DFT results

solid Pd(C8H8F6NO2)2 (C8H8F6NO2 has SMILES COCCN=C(C=C([O-])C(F)(F)F)C(F)(F)F), molecular solid, space group P1̄, 2 f.u. per primitive cell, ordered approximation to the disordered crystal by r2SCAN+rVV10//rev-vdW-DF2 (remark: the same calculation in rev-vdW-DF2 missed its lab check on differences between like compounds; melting and decomposition are ignored) → base-10 logarithm of the vapor pressure in Pa at 25 °C -9.1, base-10 logarithm of the vapor pressure in Pa at 100 °C -3.5, base-10 logarithm of the vapor pressure in Pa at 150 °C -0.8, base-10 logarithm of the vapor pressure in Pa at 200 °C 1.2, temperature for a sublimation pressure of 1 Torr 499 K
solid La2(OtBu)2(C5H5)4, molecular crystal, space group P21/c, 2 formula units per primitive cell, hypothetical packing copied from the Er analogue by r2SCAN-D4//rev-vdW-DF2 (remark: the same calculation in rev-vdW-DF2 missed its lab check on differences between like compounds; melting and decomposition are ignored; this method overstates metal-organics' vapor pressures, on average over tenfold; a very soft mode may overstate the entropy and pressure) → base-10 logarithm of the vapor pressure in Pa at 25 °C -7.3, base-10 logarithm of the vapor pressure in Pa at 200 °C 2.1, base-10 logarithm of the vapor pressure in Pa at 250 °C 3.6, base-10 logarithm of the vapor pressure in Pa at 300 °C 4.9, temperature for a sublimation pressure of 1 Torr 474 K
crystalline Pb(C₄H₁₀NS)₂, with C₄H₁₀NS given by the SMILES CN(C)CC[S-], molecular solid, space group P212121, 4 formula units in the primitive cell by rev-vdW-DF2 (remark: this method missed its lab check on differences between like compounds; melting and decomposition are ignored; this method overstates metal-organics' vapor pressures, on average over tenfold; this functional's sublimation energies depend on the pseudopotentials) → base-10 logarithm of the vapor pressure in Pa at 25 °C -5.4, base-10 logarithm of the vapor pressure in Pa at 125 °C 0.1, base-10 logarithm of the vapor pressure in Pa at 175 °C 1.9, base-10 logarithm of the vapor pressure in Pa at 225 °C 3.3, temperature for a sublimation pressure of 1 Torr 456 K